First-principles data

F3 Na3 O3 W1 (space group R3, no. 146), uniaxially strained by -1.2% along [0001] / HSE / computed smallest direct gap: 6.358 eV